DFT results

r2SCAN+U predicts that CoO [C2] (remark: the magnetic order is undecided) has a largest atomic magnetic moment of 2.62 μ_B, a magnetic polarization J of 0.02 T and a magnitude of the spin polarization at the Fermi level of 68 %. In experiments on CoO (Fm-3m), the ordered moment is 3.8 μB (for Co, bulk).
DFT (r2SCAN) gives tetragonal TiMnSb [P4/nmm] a largest atomic magnetic moment of 3.53 μ_B, a magnetic polarization J of 0.00 T, a magnitude of the spin polarization at the Fermi level of 0.0 % and an energy gain of the FM state over the most stable alternative spin configuration of -22 meV per magnetic atom.
DFT (r2SCAN) predicts that TcAl2 [I4/mmm] has a largest atomic magnetic moment of 0.51 μ_B, a magnetic polarization J of 0.22 T, a magnitude of the spin polarization at the Fermi level of 50 % and an energy gain of the FM state over the most stable alternative spin configuration of 4 meV per magnetic atom.
r2SCAN+U gives K8Ni2Mo3O16 [P1] (remark: the magnetic order is undecided) a largest atomic magnetic moment of 0.82 μ_B, a magnetic polarization J of 0.04 T and an energy gain of the FM state over the most stable alternative spin configuration of 0.0 meV per magnetic atom.
r2SCAN+U predicts that pyr-iron trifluoride has a largest atomic magnetic moment of 4.10 μ_B, a magnetic polarization J of 0.00 T and an energy gain of the FM state over the most stable alternative spin configuration of -84 meV per magnetic atom. In experiments on FeF3 (Fd-3m), the ordered moment is 3.32 μB (pyrochlore, for Fe, neutron diffraction). In experiments on FeF3 (R-3c), the saturation magnetisation is 0.00402 T (300 K, weak ferromagnetic moment).
r2SCAN+U predicts that CoPa2O6 [Pbcn] has a largest atomic magnetic moment of 2.59 μ_B, a magnetic polarization J of 0.00 T and an energy gain of the FM state over the most stable alternative spin configuration of -3 meV per magnetic atom.
r2SCAN+U predicts that tetragonal Ba₂AlMoO₆ [I4/mmm] has a largest atomic magnetic moment of 0.52 μ_B, a magnetic polarization J of 0.00 T and an energy gain of the FM state over the most stable alternative spin configuration of -17 meV per magnetic atom.
r2SCAN+U+rVV10 gives Ag3Ni2Cl10 [C2/m] a largest atomic magnetic moment of 1.68 μ_B, a magnetic polarization J of 0.00 T and an energy gain of the FM state over the most stable alternative spin configuration of -13 meV per magnetic atom.